Computed values

- HfZrO4 (Pc), Rh on Hf's site, polar orthorhombic phase, Hf and Zr in alternate (001) planes, charge -2, spin 1/2, about C1 symmetry, nucleus: Zr with 7 O at 1.96 to 2.29 Å, 3.49 Å from the atom with the most spin: HSE06 integrated spin magnetization in the atom's Voronoi volume 0.003 electrons, integrated d spin density inside the atomic PAW sphere 0.003 electrons